DFT results

formula & case & functional & remark & result \\
\hline
freestanding (010)-oriented monoclinic Hf$_{0.5}$Zr$_{0.5}$O$_{2}$ (P21/c) thin film with a thickness of 6 cation layers & hafnium and zirconium occupying alternate planes, 2 HF added to each face of the 27 Å² cell & HSE06 on r²SCAN+rVV10 geometries & this method missed its lab check; sensitive to the arrangement of H; the k-mesh can miss a band edge & ionisation energy (from the bulk band edge, mean of both faces) 8.36 eV \\
Pca2_1 ZrO$_{2}$ (111) slab in vacuum (5 cation layers) & polar c axis, 1 O replaced with Cl (2 Cl per O) on each face of a 46 Å² surface cell & r²SCAN+rVV10 & not checked against measurements; it may have no barrier to the lower form; only metastable; the k-mesh can miss a band edge & ionisation energy (polarization's positive face) 6.35 eV; ionisation energy (polarization's negative face) 7.94 eV; electron affinity (polarization's positive face) 3.46 eV; electron affinity (polarization's negative face) 5.06 eV; calculated band gap (counting any surface states) 2.88 eV \\